Simulation summary

Compound, Symmetry, System, Method, Computed smallest direct gap [eV]
trigonal BiSF, P3m1, "nanosheet, 2 layers", HSE06+D3, 2.103
orthorhombic Sr3As2, Immm, -, HISS+SOC, 0.950
monoclinic ZnSr2PAs, P2_1/m, "(100) face, 14.1 Å film", HSE06 hybrid DFT, 1.072
MgZn2S2Te, Imm2, "(100) surface, 4.0 Å film", HSE06 hybrid DFT, 2.970
Mg3WO6, P21/c, "(010) surface, 10.6 Å film", DFT (PBEsol), 2.798
SnSTe, Imma, "(110) surface, 11.1 Å film", SCAN+rVV10, 0.380
monoclinic AgTeI, C2/m, "(010) face, 4.2 Å film", HSE06 hybrid DFT, 0.955
orthorhombic ZnCaSrP2, Cmc2_1, "(010) face, 8.0 Å film", HSE03, 0.964
monoclinic BiSrO2Br, P2_1/m, "(010) face, 4.2 Å film", HSE12, 4.598
Pb4CdS3Se2, R3m, -, EV93, 0.982
orthorhombic InKS, Cmcm, "(001) face, 12.0 Å film", HSE06 hybrid DFT, 1.433
rhombohedral ZrNa2TeO6, R-3, -, HSE06 hybrid DFT, 4.839